1. (112̄0) trigonal BeHgCdTe₃ surface (P3m1, trigonal), film 4.5 angstroms in thickness: HSE06@PBE computed energy band gap 2.60 eV
2. trigonal GaInP₂ (P3m1, trigonal): r2SCAN+D3(BJ) E_f -0.39 eV per atom